Simulation summary

## monoclinic Rb2CaZn2Se4 (No. 12), (010) slab, 4.1 Å film
r2SCAN results
electron affinity: 1.82 eV

## hexagonal TiIrGe (No. 190), neutral v_{Ti}, 36-atom cell
SCAN results
density of states within about 0.4 eV of the Fermi energy: 0.461 states/eV per atom